Computed values

When cubic Ru2ScTi [#225] is calculated with r2SCAN, the B0 is 191 GPa. We ran r2SCAN on monoclinic Ga2Sr2Zn3 [#12] and found that its B0 is 43 GPa. We ran r2SCAN on YPdPt4 [F-43m] and found that its B0 is 195 GPa. We ran r2SCAN on rhombohedral AuMg4PtRh2 [#166] and found that its B0 is 125 GPa. When CaSn2 [R-3m] is calculated with r2SCAN, the B0 is 41 GPa. When Ca3Pt2Ge3 [Cmcm] is calculated with r2SCAN, the B0 is 76 GPa. When monoclinic NiSeO4·H2O [#15] is calculated with r²SCAN+U, the B0 is 60 GPa. When trigonal F6SrV2 [#162] is calculated with r²SCAN+U, the B0 is 71 GPa. We ran r2SCAN on VSb2 [I4/mcm] and found that its B0 is 72 GPa. We ran r2SCAN on tetragonal ordered In0.5Al0.5Sn [#123] and found that its B0 is 47 GPa. When monoclinic Co3Ni2O16Te3 [#8] is calculated with r²SCAN+U, the B0 is 111 GPa. We ran r²SCAN+rVV10 on monoclinic AsN [#8] and found that its B0 is 16 GPa.